{"compound": "I3Lu2SbSe3", "space_group": "#8", "method": "rev-vdW-DF2", "calculated E_g [eV]": 1.68}